Calculated properties

5-layer WS2 with AbA BaB AcA CbC BcB stacking (site order: bottom to top, uppercase = anion) was studied in r2SCAN+rVV10 (remark: not checked against measurements), where its interlayer E_bind (per interface) equals 22.53 meV Å⁻², its electrostatic potential offset between vacuum plateaus (top minus bottom) equals -110.9 mV and its 2D electric polarization along the upward surface normal equals -0.982 pC/m.